formula, space group, case, method, result
VMoN2, P-3m1, "(10-10) surface, 4.9 Å film", GGA-PBE, mean density of states in a window of roughly ±0.2 eV centred on E_F 0.566 states/eV per atom
(100)-oriented α-MoSi2 surface, "I4/mmm, tetragonal", 8.0 Å thick, DFT-LDA, mean density of states in a window of roughly ±0.2 eV centred on E_F 0.576 states/eV per atom
nickel arsenide (NiAs), -, "slab model of the (11-20) surface, about 7 Å thick, with manganese in place of the outermost nickel", GGA-PBEsol, mean density of states in a window of roughly ±0.2 eV centred on E_F 0.674 states/eV per atom; spin polarization around the Fermi energy -16.12 %; maximum site-projected spin moment 2.334 μ_B
tungsten titanium nitride (WTiN2), "P-3m1, trigonal", "(10-10) slab, 9.9 Å thick", RPBE, mean density of states in a window of roughly ±0.2 eV centred on E_F 0.378 states/eV per atom